AgGa2Al3 (space group C2/m) by HSE06 hybrid DFT => calculated band gap 0.0 eV